Computed values

| Crystal | Space group | System | Functional | Remark | Result |
|---|---|---|---|---|---|
| hfac ligand transfer from BH2OC(CF3)(CHC(CF3)(O))* to the Rh(211) surface to give BH2* | - | hfac: hexafluoroacetylacetonate | harmonic transition-state theory on optB88-vdW//rev-vdW-DF2 | the same calculation in rev-vdW-DF2 missed its lab check on barriers | decadic logarithm of the forward rate coefficient in s⁻¹ at 200 °C -0.3; decadic logarithm of the forward rate coefficient in s⁻¹ at 300 °C 2.0; decadic logarithm of the forward rate coefficient in s⁻¹ at 400 °C 3.7; log10 of the reverse rate constant in s⁻¹ at 300 °C, per site at unit coverages 3.1; common logarithm of the reaction probability per molecule striking the surface from the gas at 300 °C 0.0 |
| Sn2IrCa | Cmcm, No. 63 | structure optimized with r2SCAN, axes chosen so that b > c > a | HSE | - | average carrier speed at the Fermi level 7.56 ×10⁵ m/s |
| amorphous solid OsSi | - | melted and then quenched | GGA-PBEsol | not fully relaxed; a learned potential made the glass | typical nearest Os–Os distance 2.75 angstrom; typical separation between each Os atom and its closest Si atom 2.37 angstrom; typical nearest Si–Si distance 2.58 angstrom |
| pristine CoSi2(111) terminated by a complete Si–Co–Si triple layer | - | C atom (bonded to 3 H and Pt; 5.5 Å above the adsorbate-free surface's top heavy atom; one of 2 alike) of intact adsorbed Pt(MeCp)Me3, surface concentration Γ = 0.91 nm⁻² | RPBE ΔSCF on r2SCAN+rVV10 geometries | its lab check passed, but had no case like this; a charge-transfer final state, so the main line may lie higher | C 1s BE (vs. EF, one-point calibration to experiment) 284.32 eV |
| TaSi2 | P6222 | - | PBEsol + defect scattering theory | not checked against measurements | ρ0 per at.% excess Si (dilute limit, Ta vacancies) 102 μΩ cm |
| reaction of [SbCl(OH)2] with H2O in water to give [SbCl(OH)3]⁻ and H⁺ | - | - | ωB97M-V/SMD//B3LYP-D4 with 12 explicit outer waters plus a DLPNO-CCSD(T) correction found without them | the same calculation in ωB97M-V/SMD missed its lab check; the method's mean absolute error on like measurements is 1.9 log units | pKa (25 °C) 3.1 |
| amorphous SiOCN with 11% H (modelled as Si40O40N18C10H14) | - | reaction Si-N + H2O → Si-OH + H-N of one molecule with one Si-N bond, at one 1.73 Å bond picked for a low transition state, with the attacked Si bonded to 2 O, 1 N and 1 C, and the leaving N to 3 Si at angles of 107° and 135° to the bond | PBE0-D3(BJ) on r2SCAN+rVV10 geometries | barely checked against measurements; the glass is a bond-switching model; probably about 0.2 eV too low, to judge by coupled cluster on molecules; the attacked bond doesn't fully break | energy of the activated complex relative to the free gas and the bare glass 0.45 eV; activation energy relative to the molecule's lowest-energy state next to the bond 0.91 eV |
| amorphous Si3N4 with an amorphous Al2O3 overlayer | - | model's 15 Al atoms bonded to four O in the amorphous Al2O3 in a stack | PBEsol on HSE06 geometries | atoms' shifts narrowly missed their lab check; one small model of the interface; the frozen core made Al's shifts 12% off in test molecules | average Al 2p binding-energy shift in the initial-state approximation, referenced to the mean of the aluminum atoms inside the amorphous Al2O3 -0.06 eV; lowest value of the initial-state Al 2p core-level shift (CLS) with the mean line inside the a-Al2O3 layer taken as zero -0.95 eV; max initial-state ΔEB(Al 2p) relative to the average EB inside the amorphous Al2O3 0.41 eV |
| bare TiN(100) surface | - | MoOCl4 adsorbed on a full inhibitor layer of butanal (bound by butanal → C4H7O* + ½ H2; 5.6 per nm²), in-plane cell area 1.78 nm² | transition-state theory on optB88-vdW//r2SCAN+rVV10 | not checked against measurements; each molecule is taken to wait as the bound ion; the adsorbed precursor is ionized, so this holds only at about one per cell; with estimated vibrations | Ea(molecular desorption, 400 °C) in the Arrhenius rate law 1.57 eV; decadic logarithm of the molecular desorption rate constant in s⁻¹ at 250 °C 1.4; decadic logarithm of the molecular desorption rate constant in s⁻¹ at 400 °C 4.8; decadic logarithm of the molecular desorption rate constant in s⁻¹ at 550 °C 7.0 |
| bare Si(100) p(2×2) surface with tilted dimers | - | Sn atom (in Cl2Sn; bonded to 2 Cl, and to Si of the surface) of reacted SnCl4 (split into Cl2Sn (on Si) and 2 × Cl (on Si)), surface concentration Γ = 0.85 nm⁻² | r2SCAN+rVV10 | other products may be lower | shortest Sn-Cl bond distance 2.71 angstrom; max. Sn-Cl bond distance 2.74 angstrom; Sn–Si(surf) bond length 2.70 angstrom; height z (z = 0 at the top heavy atom of the adsorbate-free surface) 2.0 angstrom |
| elementary step HCHO* + * → CH2* + O* on Co(0001) | - | - | optB88-vdW//rev-vdW-DF2 | not checked against measurements | ΔrE for separately adsorbed species -0.73 eV |
| ordered In0.125Al0.875N | Cm, No. 8 | silicon substituting for nitrogen, chemically ordered alloy, 2a site, 4 Al neighbors, mean bond length 1.94 Å | r2SCAN with HSE06 band edges | a further charge may be stable; this method missed its lab check | most positive stable charge state 5 e; lower end of the stable charge-state range -1 e |
| α-MoSi2 | I4/mmm, No. 139 | silicon-on-molybdenum antisite defect | r²SCAN | not checked against measurements | defect relaxation volume 3.6 Å^3; strain derivative of the formation energy under tensile biaxial strain in the (001) plane -201 meV/%; dE_f/dε (uniaxial stress ∥ [100], tensile ε > 0) -77 meV/% |
| 180° domain boundary on (21-30) in wurtzite Al0.917Sc0.083N | - | IDB* wall with one kink per 2.5 unit cells, moving by kink propagation, one random alloy configuration with 216 sites | LDA on r2SCAN+rVV10 geometries | not checked against measurements | γDW 259 mJ/m² |
| Cu self-adatom at a close-packed step on Cu(100), Ta impurities filling alternate edge positions | - | - | r2SCAN+rVV10 | this method missed its lab check on metal adatoms; the slab's magnetism may be an artefact; the added element's arrangement is assumed | atomic adsorption energy at the ascending step edge, relative to the free atom (negative if bound) -3.996 eV |
| dissociation of CrO2I2⁻ into CrOI2⁻ and O in the gas phase | - | - | ωB97M-V//ωB97X-D3(BJ) | not checked against measurements; unsure, as CCSD(T) disagrees; the double hybrid and the other functionals disagree | ΔE of dissociation at 0 K 4.46 eV |
| zinc-blende-type AlN alloyed with Zn and Ta at cation fractions of 16.7% and 8.33%, respectively | - | 0 GPa, Al36Zn8Ta4N48 quasirandom supercell, single configuration | r2SCAN+rVV10 | - | Bader charge of Al (average) 2.49 e; Bader charge of Ta (average) 2.48 e; Bader charge of Zn (average) 1.07 e; Bader charge of N (average) -2.25 e |
| bare (001) face of TiSi2 in the C54 structure (Strukturbericht notation) | - | reaction RuCpEt(CO)2 → C9H9O2Ru* + H* (by C-H scission; RuCpEt(CO)2 = dicarbonyl(cyclopentadienyl)(ethyl)ruthenium), in-plane cell area 1.57 nm² | RPBE//r2SCAN+rVV10 | r2SCAN+rVV10 missed its lab check on barriers; includes a rearrangement of the surface; the adsorbed molecule has a nearly broken bond; the slab has a lower form | activation energy from the adsorbed state 0.51 eV |
| host O atom near the interface of a-HfO2 on a-InGa3Zn2O8 | - | 0.2 Å into the amorphous HfO2 from interface 1, total charge +1, reaction: O-H → H on another O, sought towards the channel's middle | HISS + transition-state theory with a kT/h prefactor | one path at one site in one model; not checked against measurements | log10 of the zero-point-energy-corrected forward reaction frequency in Hz (s⁻¹) at 125 °C 10.3; log10 of the zero-point-energy-corrected forward reaction frequency in Hz (s⁻¹) at 400 °C 11.6 |
| wurtzite Al0.67Sc0.33N with Ga on 8.33% of the cation sites | - | (0001) film at -1% biaxial strain, one quasi-random Al28Sc16Ga4N48 cell | r2SCAN+rVV10 | not checked against measurements | cell length a 3.233 angstrom; c-axis length 5.082 angstrom |
| polar o-ZrO2 with 6.25% of the cations replaced by Yb and 1.56% of the O sites left vacant as compensation | - | zero external stress, single Zr30Yb2O63 SQS cell, concerted ferroelectric switching via tetragonal geometry | DFT-LDA | the same calculation in r2SCAN+rVV10 missed its lab check; real films switch at far lower fields | theoretical intrinsic coercivity from the steepest slope of the polarization-reversal path, forward 8.7 MV/cm; intrinsic coercive field from the maximum slope of the switching path, backward 8.3 MV/cm |
| β-Ga2O3 | C2/m, No. 12 | interstitial nitrogen atom, charge 0, spin 1/2, about C1 symmetry, nucleus: O with 3 Ga at 1.83 to 1.94 Å, 2.88 Å from the atom with the most spin | HSE | - | ¹⁷O isotropic hyperfine coupling constant -5.36 MHz; ¹⁷O anisotropic HFCC A_aniso (A∥ = A_iso + 2A_aniso) -2.08 MHz; ¹⁷O quadrupole coupling constant 5.56 MHz; asymmetry parameter η 0.38; atomic spin population (Voronoi partitioning) 0.012 electrons; s-orbital spin population in the atom's PAW sphere 0.001 electrons |
| tetragonal P42/nmc HfO2 with Sn substituting 37.5% of the cations | - | 0 GPa, Hf20Sn12O64 quasirandom supercell, single configuration | r2SCAN+rVV10 | this method missed its lab check; the tetragonal cell is distorted, and is tetragonal only on average; linear only in small fields | ⟨ε^S⟩, static relative permittivity 33.9; lowest eigenvalue of the clamped static dielectric tensor 16.2; intermediate principal component of the static permittivity tensor (clamped) 40.6; largest principal low-frequency dielectric constant, clamped (fixed strain) 44.8 |
| an isolated pair of neutral Ge and Ba atoms | - | lowest electronic state found | scalar-relativistic r2SCAN | - | energy spacing of the two most stable electronic configurations identified at an interatomic distance of 0.3 Å 0.19 eV; energy spacing of the two most stable electronic configurations identified at an interatomic distance of 0.4 Å 0.96 eV; energy spacing of the two most stable electronic configurations identified at an interatomic distance of 0.45 Å 0.69 eV; energy spacing of the two most stable electronic configurations identified at an interatomic distance of 0.5 Å 0.53 eV; energy spacing of the two most stable electronic configurations identified at an interatomic distance of 0.6 Å 0.59 eV; energy spacing of the two most stable electronic configurations identified at an interatomic distance of 0.8 Å 0.73 eV |
| gas-phase reaction BHBr2 → BBr2 + H | - | - | optB88-vdW//PBE0-D3(BJ) | not checked against measurements | enthalpy change for the reaction at 298 K 421.4 kJ mol⁻¹ |
| (11-20) facet of α-AlF3 | - | reaction Al* + F* + H2(g) → AlH* + HF(g) at a top Al atom (originally bonded to 5 F), 1.39 nm² slab cell | RPBE//r2SCAN+rVV10 | not checked against measurements | ligand uptake energy (negative = exothermic) 1.50 eV |
| amorphous Al2O3 with 7.2 OH per nm² | - | reaction O-H* + PH2(tBu) → O-PH(tBu)* + H2 (PH2(tBu) = (tert-butyl)phosphine), 1.11 nm² cell, gas at 10 Pa | transition-state theory on ωB97M-V//r2SCAN+rVV10 | r2SCAN+rVV10 missed its lab check on sticking probabilities; a lower path may exist; one patch of a glass that a learned potential made; the slab has a lower form; with estimated vibrations | kB T² d ln k/dT for the reaction from the adsorbed state at 250 °C 2.56 eV; log10(k/s⁻¹) from the adsorbed state at 250 °C -13.0; log10 of the reverse rate constant in s⁻¹ at 250 °C -8.9; base-10 logarithm of the reactive sticking coefficient, 250 °C -22.2 |
| an O vacancy near the interface of amorphous HfO2 on amorphous InGaZnO4 | - | 0.7 Å into the amorphous HfO2 from interface 2, total charge 0, reaction: the O vacancy + H2 → 2 H on its cations | HSE | one path at one site in one model; not checked against measurements | transition-state energy relative to the isolated neutral site and gas-phase H2 1.09 eV; final-state energy on the reaction path, measured from the unreacted neutral site and isolated H2 -0.15 eV |
| surface reaction CH3CCHC(CH2)O_ads → CH3CCHCCH2_ads + O_ads on CoSi(100), Co/Si termination | - | - | RPBE//rev-vdW-DF2 | not checked against measurements | ΔrE for separately adsorbed species -0.29 eV |
| elementary step COH* + * → OH* + C* on Ru(10-15) | - | - | r2SCAN+rVV10//rev-vdW-DF2 | the same calculation in rev-vdW-DF2 missed its lab check | barrier height from the adsorbed reactant to the transition state 0.36 eV |
| Pd | Fm-3m, No. 225 | solute element In at the (111)-oriented free surface, In substituting for a surface-layer Pd atom at the foot of the close-packed B-type step (triangular microfacet) on unreconstructed vicinal (332), terrace width 12.7 Å, one In per 8.2 Å of step | GGA-PBEsol | converged only to about 0.04 eV | ΔΦ relative to the clean surface -0.02 eV |
| bare Mo(110) surface | - | reaction SiH2(NEt2)2 → SiH(NEt2)2* + H* (SiH2(NEt2)2 = bis(diethylamino)silane) at a full inhibitor layer of (dimethylamino)trimethylsilane (bound by SiMe3(NMe2) → SiC5H14N* + ½ H2; 2.0 per nm²), in-plane cell area 1.54 nm², pressure of the gas 10 Pa | transition-state theory on optB88-vdW//r2SCAN+rVV10 | not checked against measurements; from a constrained structure, not a true saddle; the inhibitors move aside, over an unknown barrier; the top may be a constrained point on the way into the layer; with estimated vibrations | log10 of the net rate per site in s⁻¹ at 150 °C, for this reaction in the absence of competing ones -3.1; log10 of the net rate per site in s⁻¹ at 250 °C, for this reaction in the absence of competing ones -3.1; log10 of the net rate per site in s⁻¹ at 350 °C, for this reaction in the absence of competing ones -3.0 |